First-principles data

crystal, functional, result
GeF2ClI model, VASP (PBE-MBD), lattice energy 45.3 kJ/mol
GeH2Br2 model, VASP (PBE-MBD), lattice energy 49.7 kJ/mol; molar volume 68.5 cm³/mol; density 3.42 g/cm³
CF2BrI, r²SCAN-D4, lattice energy 42.0 kJ/mol; molar volume 73.7 cm³/mol
SiF2I2, Quantum ESPRESSO (B86bPBE-XDM), lattice energy 48.4 kJ/mol; molar volume 85.7 cm³/mol; density 3.73 g/cm³
SiF2Br(CH3) model, VASP (PBE-MBD), lattice energy 42.7 kJ/mol; molar volume 72.9 cm³/mol
SiHCl3 model, Quantum ESPRESSO (B86bPBE-XDM), lattice energy 36.1 kJ/mol; density 1.81 g/cm³
SiF2BrI model, VASP (PBE-MBD), lattice energy 37.0 kJ/mol; molar volume 86.9 cm³/mol; density 3.14 g/cm³
CH2ClI model, VASP (PBE-MBD), lattice energy 44.8 kJ/mol
GeH3I model, Quantum ESPRESSO (B86bPBE-XDM), lattice energy 63.0 kJ/mol; molar volume 52.6 cm³/mol; density 3.85 g/cm³
SnHClBr(CH3) model, Quantum ESPRESSO (B86bPBE-XDM), lattice energy 74.9 kJ/mol; molar volume 80.6 cm³/mol
CH3(CN) model, VASP (PBE-MBD), lattice energy 52.2 kJ/mol; molar volume 36.5 cm³/mol; density 1.12 g/cm³
CF2I2 model, our DFT code (rVV10), lattice energy 80.3 kJ/mol; molar volume 74.1 cm³/mol
GeF2Cl(CN) model, VASP (PBE-MBD), lattice energy 50.6 kJ/mol